ordered Si0.5Ge2.5N4 [Pm], under +1.5% shear between [010] and [001] by PBEsol -> conduction-band effective mass 0.29 m_0
AlGaO3 [Cm] by GLLB-SC -> conduction-band effective mass 0.37 m_0
rocksalt lithium chloride, pressure: 6 GPa by LDA -> conduction-band effective mass 0.39 m_0
ordered In0.5Ga0.5S [I222] by PBE (remark: doubtful: the gap is so narrow that the bands may be inverted) -> conduction-band effective mass 0.41 m_0